{"compound": "Cs2I6LiV", "space_group": "P-3m1, #164", "system": "uniaxial [0001] strain of +3%", "method": "r²SCAN", "atomic volume [Å³/atom]": 41}
{"compound": "NbW2Al", "space_group": "I4/mmm", "method": "PBEsol", "atomic volume [Å³/atom]": 16}
{"compound": "SnSSe", "space_group": "Pm", "method": "MACE-MPA-0+D3(BJ) (machine-learned potential)", "atomic volume [Å³/atom]": 24}
{"compound": "Ag3Sc3Se8V", "space_group": "R-3m, #166", "method": "PBEsol", "atomic volume [Å³/atom]": 22}